Q: What does r²SCAN give for Na2LiLaV2O8 [P-3m1]?
A: The formation energy per atom is -2.7 eV per atom.

Q: What does r²SCAN give for CoNiGe₂ [Pmn2₁, orthorhombic] (remark: the magnetic order is undecided)?
A: The magnetic moment is 0.0 μB/atom.

Q: What does PBEsol give for SiC: 4H-SiC with 2 C and 1 O added, and 1 Si removed, structure 36131b?
A: The energy relative to the initial configuration is -5.00 eV.

Task: estimate the learned potential, on a structure that it relaxed and DFT didn't result for a (001)-oriented V₃GaN surface [Cmcm, orthorhombic].
Answer: N adsorption energy from a machine-learned potential (structure relaxed with the same potential) -1.98 eV

Task: estimate the r2SCAN+rVV10 result for Pd5GeTe2 [I4/mmm].
Answer: magnetic moment 0.0 μB/atom

Task: estimate the GGA-PBE result for ScPd2Ga [Fm-3m].
Answer: formation energy per atom -0.9 eV per atom

Task: estimate the r2SCAN+rVV10 result for a (0001)-oriented Cs₂ThB₆O₁₂ surface [R-3, rhombohedral].
Answer: VBM depth below vacuum 6.1 eV

Q: What does r2SCAN give for a sample of MoS₂ with 10^18.5 P and 10^16.6 O dopant atoms per cubic centimeter that was grown at 1100 °C (anion share 1, hydrogen pressure 10^−4 bar) before annealing at 600 °C (remark: hydrogen from H2 or its compound with the anion, whichever gives it the lower chemical potential)?
A: The log10 hole carrier concentration (cm-3) is 17.95, the acceptor level above the valence band maximum is 0.109 eV, the log10 of the compensating charge density in cm⁻³ is 15.24 and the solute supersaturation Δμ is 1.11 eV.

Task: estimate the r²SCAN result for ScCu₄In [F-43m, cubic].
Answer: D_calc 7.96 g cm⁻³, energy relative to competing phases -62 meV per atom, atomization energy per atom 3.96 eV per atom and DOS at the Fermi level 0.07 per eV per atom

Q: What does GGA-PBEsol give for CN bound to the −2.3%-strained (111) surface of silicon (remark: counted from the hydrogen-terminated face)?
A: The change in surface stress (Δf) is -0.375 N/m.

Task: estimate the r²SCAN result for TcFeAl₄ [F222, orthorhombic].
Answer: magnetic moment 0.2 μB/atom

Task: estimate the r2SCAN+rVV10 result for Cs2LiLuCl6 [Fm-3m].
Answer: energy gain upon hole self-trapping 0.75 eV and STH level depth 2.56 eV

Task: estimate the r2SCAN+rVV10 result for Be2Al3As3I4 [P-421m].
Answer: formation energy per atom -0.6 eV per atom

Q: What does r²SCAN give for TbCoSn₂ [Cmcm, orthorhombic]?
A: The D_calc is 8.63 g cm⁻³, the energy relative to competing phases is 123 meV per atom and the DOS at the Fermi level is 0.46 per eV per atom.

Q: What does r2SCAN+rVV10 give for KCl3 [Pa-3]?
A: The mean atomic volume is 28 Å³/atom.

Task: estimate the r2SCAN+rVV10 result for PbThI₆ [R-3, rhombohedral].
Answer: D_calc 5.64 g cm⁻³, energy relative to competing phases 39 meV per atom and atomization energy per atom 3.38 eV per atom